compound & symmetry & case & functional & median v$_{g}$ of heat-carrying phonons along the direction of lowest κ [km/s] & median heat-carrier lifetime in the least thermally conductive direction [ps] \\
\hline
InSbS4 & P2/m & at 300 K & r2SCAN+rVV10 & 1.5 & 64 \\
GaInMg$_{3}$O$_{6}$ & R3m, rhombohedral & calculated at 300 K & r²SCAN & 2.6 & 46 \\